First-principles data

| formula | symmetry | system | method | remark | result |
|---|---|---|---|---|---|
| NbN | Fm-3m | in biaxial tension in (100), equal strains in the plane, free along its normal | r2SCAN meta-GGA | in r2SCAN the structure is unstable, or nearly so, even before it's strained | initial biaxial modulus 777 GPa |
| 4H-SiC | P63mc | Ti on Si's site next to interstitial N, 4H polytype, charge -1, on the Si site with 4 C at 1.88 to 1.89 Å and the C site with 4 Si at 1.88 to 1.90 Å | r2SCAN meta-GGA | such values missed their lab check | initial-state C 1s core-level shift ΔE_B with respect to the perfect crystal for the atom at 1.5 Å from the defect centre -0.93 eV; initial-state E_B(defective) − E_B(pristine) for C 1s, averaged over 2 atoms 2.3 Å from the defect center -0.97 eV; initial-state Si 2p core-level shift ΔE_B with respect to the perfect crystal for the atom at 2.5 Å from the defect centre -0.85 eV; initial-state C 1s ΔBE referenced to the defect-free host (1 atom, distance to defect center 2.8 Å, algebraic minimum over 2 nonequivalent sites at that distance) -1.09 eV; initial-state C 1s core-level binding energy shift relative to the pristine crystal for an atom 2.8 Å from the defect center (higher value of 2 inequivalent site types at that distance) -0.74 eV; initial-state E_B(defective) − E_B(pristine) for Si 2p, averaged over 2 atoms 2.8 Å from the defect center -0.86 eV |
| bare GaAs(110) | - | Zr atom (bonded to 3 N and 5 C, and to As of the surface) of intact adsorbed ZrCp(NMe2)3, coverage 0.74 per nm² | r2SCAN ΔSCF on r2SCAN+rVV10 geometries | not checked against measurements; less sure for a transition metal in a compound | Zr 3d5/2 core-level shift (CLS) vs. gas-phase CpZr(NMe2)3 Zr bonded to 3 N and 5 C 0.41 eV; initial-state part of the Zr 3d5/2 shift (relative to Zr bonded to 3 N and 5 C in gaseous ZrCp(NMe2)3) 1.72 eV; final-state (screening) part of the Zr 3d5/2 shift (relative to Zr bonded to 3 N and 5 C in gaseous ZrCp(NMe2)3) -1.31 eV |
| reaction of water with Si(SiH3)3-F (a cluster model for silicon previously etched with a halogen) that breaks the Si-F bond in aqueous solution | - | model with 6 extra explicit waters, reacting associatively in pure water | r2SCAN-D4/SMD//B3LYP-D4 | this method missed its lab check; no saddle was found, so a constrained structure stands in for it | Gibbs energy at 25 °C of the second transition state, where the silicon–fluorine bond breaks, referenced to infinitely separated reactants 47.4 kJ mol⁻¹ |
| (2×1) Si(001) with H termination everywhere else | - | band of the umbrella of SiH3 bonded to Si (one mode per cell) at the reacting site after the step SiH3Cl(g) → SiH3* + Cl* (at the two atoms of one dimer (bare Si and bare Si)), lateral cell size 2.4 nm² | rev-vdW-DF2 | not checked against measurements; the product may have lower forms | absolute IR intensity A per cell (E-field perpendicular to the surface) 110 km/mol |
| amorphous In-Ga-Zn oxide (In:Ga:Zn = 1:2:1) | - | O atom (bonded to 2 Ga and 1 Zn; 3.76 Å from the defect) at interstitial H (charge -1; as a hydroxyl; nearest metals Ga at 2.4 Å, Zn at 2.6 Å, In at 3.0 Å, Ga at 3.1 Å and Ga at 3.5 Å) | r2SCAN meta-GGA | not checked against measurements; a learned potential made the glass; it may ionize in a larger cell; metals trap two of the electrons, and in HSE06 such forms are almost never as stable as charge +1; without the cell's charged background, about 0.2 eV higher per unit of positive charge; with the core hole its sign may differ | initial-state ΔBE(O 1s) vs. the O mean in the defect-free film 0.01 eV; O 1s binding energy shift in the initial-state approximation, relative to the same atom without the defect 0.13 eV |
| indium vacancy (V_In) close to the interface of arsenic-terminated In0.5Ga0.5As(001) with Al2O3 | - | 8.4 Å into In0.5Ga0.5As from interface 2, lower As-terminated (001) In0.5Ga0.5As against Al2O3, site bonded to 4 As | r2SCAN meta-GGA | one site in one model; one charge is only metastable; the defect moves or rebonds away from this site; not converged with the cell's size; the same calculation in HSE06 missed its lab check | energy of the +3/+1 transition level relative to the valence-band edge of In0.5Ga0.5As -0.15 eV; energy of the +2/+1 transition level relative to the valence-band edge of In0.5Ga0.5As -0.36 eV; energy of the +1/0 transition level relative to the valence-band edge of In0.5Ga0.5As 0.43 eV |
| Ge at the Σ13 symmetric tilt grain boundary of bcc Mo with boundary plane (510) and tilt axis [001] | - | 0.76 nm² per solute atom | RPBE | only its sign in r2SCAN was checked against measurements | solute-induced change in the work of separation per solute atom in the Rice-Wang model, lowest-energy site on either fracture surface (negative = embrittling) -1.33 eV |